Calculated properties

- vapor-phase protonolysis CpRh(η⁴-C4H6) + CH3CH2OH → Rh(CH2CHCHCH2)(CH3CH2O) + CpH: ωB97X-D3(BJ) 298 K reaction entropy at 1 bar 12.6 J/(mol K), zero-point energy correction to the reaction enthalpy -3.9 kJ/mol
- gas-phase oxidative addition Mo(EtCp)2 + Si2H6 → Mo(EtCp)2(SiH3)2: ωB97X-D3(BJ) 298 K reaction entropy at 1 bar -209.1 J/(mol K), zero-point energy correction to the reaction enthalpy 19.6 kJ/mol